Calculated properties

HSE06 gives the Σ29 (423)[11-2] symmetric tilt grain boundary in diamond-cubic Si (remark: from thin grains and few k-points, so it can be tenths of an eV off) a calculated Eg of 1.45 eV, a highest occupied level relative to the bulk valence band maximum of -0.09 eV and a lowest empty level relative to the bulk CBM of 0.23 eV.

scalar-relativistic r2SCAN predicts that an isolated neutral Na–Zn atom pair (lowest electronic state found, spin-unrestricted) has an excess of α over β electrons at an interatomic distance of 1.6 Å of 1, an excess of α over β electrons at an interatomic distance of 1.8 Å of 1, an excess of α over β electrons at an interatomic distance of 2 Å of 1, an excess of α over β electrons at an interatomic distance of 2.2 Å of 1, an excess of α over β electrons at an interatomic distance of 2.4 Å of 1 and an excess of α over β electrons at an interatomic distance of 2.6 Å of 1.

HSE06 on r2SCAN geometries gives an O atom (bonded to 3 In and 1 Zn at 1.93 to 2.26 Å) in amorphous In-Ga-Zn-O (In:Ga:Zn = 5:1:3) (defect-free, quenched sample 4) (remark: such values missed their lab check; a learned potential made the glass) a C_Q (e²qQ/h) of ¹⁷O of 2.61 MHz.

RPBE predicts that the fcc Cu(111) / D023 Al3Zr(114) junction (listed from the bottom up, matched at 22:2 surface cells, strained by up to 2.1%, each crystal's close-packed rows turned from the last one's by 7°) (remark: the same calculation in r2SCAN missed its lab check; an idealized interface) has a work of adhesion between the lower Cu and the upper Al3Zr of 2.12 J m-2.

PBEsol on rescaled r2SCAN geometries gives a free-standing 1.35 nm thick (11-20) film of Ru (P63/mmc) (10 atomic layers, 300 K, current along [1-100]) (remark: not checked against measurements; functionals differ widely on its moments) a ballistic conductance normalised to width of 14.6 G₀/nm, a conductance per unit cross-section in the ballistic limit of 0.842 ×10¹⁵ S/m², a Sharvin conductance per unit area relative to the bulk value of 0.594, a relative conductivity σ/σ_bulk (constant-τ approximation, same τ for both) of 0.243 and a relative contribution of the majority spin channel to the total ballistic conductance of 49 %.

transition-state theory on ωB97M-V//r2SCAN+rVV10 predicts that the reaction [C4H10O3P]* + Ru(tmm)(CO)3 → [C4H10O3P]Ru(tmm)(CO)2* + CO (Ru(tmm)(CO)3 = tricarbonyl(trimethylenemethane)ruthenium) at a full inhibitor layer of butylphosphonic acid (bound by BuPO3H2 + OH* → PC4H10O3* + H2O; 5.4 per nm²), less one molecule per cell, on amorphous Al2O3 with 7.2 OH/nm² (1.11 nm² cell, gas at 10 Pa) (remark: not checked against measurements; one patch of a glass that a learned potential made; the reference layer relaxed to a lower form; the slab has a lower form; with estimated vibrations) has an Arrhenius activation energy referenced to the adsorbed state at 250 °C of 1.47 eV, a log10 of the first-order rate constant for reaction of the adsorbed species, in s⁻¹, at 250 °C of -2.2, a log10(k_rev/s⁻¹) at 250 °C of 9.7, an Arrhenius desorption energy E_des of the gaseous product, T = 250 °C of 0.30 eV, a base-10 logarithm of the product desorption rate constant in s⁻¹ at 250 °C of 12.2 and a log10 of the reaction probability at 250 °C of -14.6.

r2SCAN+rVV10 gives ferroelectric orthorhombic (Pca2_1) ZrO2(001) sandwiched between short-circuited Ni-terminated NiSi2(001) electrodes (8 cation planes thick, fluorite-type NiSi2 strained to fit the film, abrupt single-domain model, polarization counted from cubic fluorite) (remark: not checked against measurements; the electrode is strained by up to 5.8%) an out-of-plane electric field in the film (negative when opposite to the polarization) of 0.8 MV/cm.

DD-PBE0 predicts that O interstitial in amorphous In-Ga-O (In:Ga = 2:1) (at a site where it rests at charge 0 as a peroxide ion, with O bonded to In at 2.18 Å, In at 2.23 Å, In at 2.26 Å, and O bonded to In at 2.17 Å, In at 2.43 Å, In at 2.56 Å, Fermi level at the conduction band minimum, against ½O2) (remark: a learned potential made the glass; not checked against measurements, and a related check on crystals missed; one site in one model) has an E_f (q = 0) of 1.15 eV and an E_f (q = -2) of -1.08 eV.

r2SCAN+rVV10 predicts that α-SiO2(0001) (quartz, bare siloxane termination + 0.7 adsorbed HBr per nm²) (1.44 nm² cell) (remark: a rebuilt layer, which a real surface needn't reach) has a valence band maximum of the slab's upper half relative to vacuum of -8.19 eV and a conduction band minimum of the slab's upper half relative to vacuum of -2.12 eV.

HISS gives a regular Si-Si bond near the interface of SiO2 on Si(001) (model 3) (1.6 Å into the Si from interface 1, at a site bonded to 1 O + 3 Si) (remark: one site in one model; shallow levels aren't counted) a q for all E_F within the Si band gap of 0.00 e.

LAK on r2SCAN geometries predicts that a Zn atom (bonded to 4 O at 1.88 to 2.13 Å) in InGaZnO4 in a low-density amorphous state at 4.75 g/cm³ (defect-free, quenched sample 3) (remark: such values missed their lab check; a learned potential made the glass) has a ⁶⁷Zn NMR quadrupolar coupling parameter C_Q of -32.4 MHz.

CCSD(T)//PBE0-D3(BJ) gives the gas-phase reaction Zn(OiPr)2 + H2O → Zn(OH)(OiPr) + iPrOH (remark: not checked against measurements) a ΔH_rxn at 298 K of 7.7 kJ mol⁻¹.